DFT-PBEsol run on AlO₆Pb₂Ta in P4/mmm finished: bulk modulus = 191 GPa
SCAN run on NaCl-type lithium hydride finished: bulk modulus = 36 GPa [measured: bulk modulus 31.95 GPa (single crystal, 298 K, natural Li isotopes, adiabatic)]
rigid-ion Morse (force field) run on Ca4ZnO5 in I4/mmm finished: bulk modulus = 123 GPa
SevenNet-0 (machine-learned potential) run on CdS₃Sn in R32 finished: bulk modulus = 67 GPa
PET-OMat-S (machine-learned potential) run on AlInPSb in P3m1, in the InAlAsSb lattice finished: bulk modulus = 40 GPa
SevenNet-l3i5 (machine-learned potential) run on Pb2Si2CGe3 in Cmm2 finished: bulk modulus = 57 GPa
MACE-MPA-0 (machine-learned potential) run on Ag₃Ni₃Sb₂ in P4mm finished: bulk modulus = 96 GPa
PET-OMAD-S (machine-learned potential) run on ruthenium in Fm-3m finished: bulk modulus = 327 GPa [measured: Ru (P63/mmc): bulk modulus 320.8 GPa (300 K)]